r2SCAN+rVV10 run on KSmS2 [R-3m] finished: mean on-site force constant Φii of K = 41 N/m, mean on-site force constant Φii of Sm = 134 N/m, mean on-site force constant Φii of S = 93 N/m
DFT (r2SCAN) run on Cu2MgTiSe4 [I-42m] (remark: signs depend on the cell's orientation) finished: Pockels coefficient r63 = 5.09 pm/V, Pockels coefficient r41 = 4.67 pm/V
r2SCAN+U run on CrTiSbO6 [P4_2nm], at 600 kelvin finished: phonon thermal conductivity along the a axis = 9.3 W/mK, κph ∥ b = 9.3 W/mK, lattice thermal conductivity κl in the c direction = 10 W/mK
HSE06+SOC run on Bi2O2S [Pnnm], holes finished: absolute Seebeck coefficient S(T = 900 K) at doping level N = 1e+18 cm⁻³ = 787 μV K⁻¹, absolute Seebeck coefficient S(T = 900 K) at doping level N = 1e+19 cm⁻³ = 598 μV K⁻¹, absolute Seebeck coefficient S(T = 900 K) at doping level N = 1e+20 cm⁻³ = 402 μV K⁻¹, absolute Seebeck coefficient S(T = 900 K) at doping level N = 1e+21 cm⁻³ = 224 μV K⁻¹
hybrid DFT (HSE06) run on Ba2MgGe2O7 [P-42_1m] finished: ε∞ = 2.87, refractive index = 1.69, linear birefringence = 0.038, sub-gap reflectivity R = 0.066, electronic polarizability volume = 17.9 Å³ per formula unit
DFT (r2SCAN) run on Na2BO2(OH) [Pnma] finished: ε∞ = 2.30, ε_ion = 3.93, refractive index = 1.52, linear birefringence = 0.114, sub-gap reflectivity R = 0.042, electronic polarizability volume = 5.27 Å³ per formula unit
r2SCAN+U+rVV10 run on NiO2 (nickel dioxide) [P6_3mc], at 600 kelvin finished: median speed of heat-carrying phonons along the lowest-κ direction = 1.5 km/s, median τph (heat carriers, lowest-κ direction) = 13 ps
DFT (r2SCAN) run on CsCdPO4 (cesium cadmium phosphate) [P2_1] finished: shortest P–O distance = 1.54 Å, shortest Cd–O distance = 2.16 Å, shortest Cs–O distance = 2.93 Å